Computed values

At the Stillinger-Weber (force field) level, Zn3SeTe2 in P3m1 (remark: without LO-TO splitting) shows an ω_max(Γ) of 315 cm^-1.
According to GFN1-xTB (tight binding), delta′-Ti2N (-2.4% biaxial strain in the (001) plane) has an E_strained − E_unstrained of 10.08 meV atom⁻¹ and an average in-plane stress (tensile positive) of -6.212 GPa.
According to LDA, Pb2RuSnO6 in P4/mmm has a DOS within ~0.2 eV of E_F of 0.417 states/eV per atom, a spin polarization ratio near the Fermi energy of 10.85 % and a maximum local spin moment of 0.697 Bohr magnetons.
According to revPBE, CaZnO2 in Cmmm has an electron effective mass of 0.35 mₑ.
According to PET-OMat-S (machine-learned potential), Li6CS in P-6m2 (+1.5% biaxial strain in the (0001) plane) has an E_strained − E_unstrained of 1.899 meV atom⁻¹ and an average in-plane stress (tensile positive) of 1.646 GPa.
Experiment gives BN (P63mc) a bulk modulus of 400 GPa (wurtzite, 300 K). According to PET-OMat-S (machine-learned potential), w-BN has a B_0 of 360 GPa.
At the LDA level, CaZnGeAs2 in P-6m2 (remark: doubtful: it includes the strain energy of another functional's geometry) shows an enthalpy of formation of -0.39 eV/atom.
According to PET-MAD-S 1.6 (machine-learned potential), CsPbBr2I in Amm2 (remark: without LO-TO splitting) has an ω_max(Γ) of 92 cm^-1.
At the HSE06@PBE level, RbKS3 in Cmc21 (+3% uniaxial strain along [001], other dimensions held) shows a calculated minimum direct energy gap of 2.436 eV.
At the PW91 level, ZrNbGeSi in R3m (remark: doubtful: it includes the strain energy of another functional's geometry) shows an enthalpy of formation of -0.47 eV/atom.
According to GGA-PBEsol, Pb2SbNbO6 in Amm2 has a volume of 15.5 Å3/atom.
Measurements on unstrained InN (zincblende, F-43m) find a band gap of 0.61 eV (direct). At the HSEsol level, InN in F-43m (-1.5% biaxial strain in the (001) plane) shows a calculated band gap of 0.31 eV.